Simulation summary

Calculations on Ag_i migration in vanadium nitride [P-6m2, No. 187] with optB86b-vdW on r²SCAN geometries (remark: not checked against measurements; a lower path may be missing) yield a migration energy for three-dimensional diffusion of 1.38 eV, a formation energy of the highest transition state for Ag migration, referenced to bulk Ag of 16.26 eV and an activation energy for migration as a true interstitial, with no stop on a host atom's site of 1.32 eV.
Calculations on vacancy-mediated Ga diffusion in ruthenium monosilicide [Pm-3m, No. 221] (Si-site substitutional–vacancy pair, vacancy also on the Si site) with optB86b-vdW on r²SCAN geometries (remark: not checked against measurements; activation energies built on it missed their lab check) yield a migration energy for three-dimensional diffusion of 1.66 eV and an E_saddle,max (solute hops) − E_min (solute–vacancy pair) of 1.66 eV.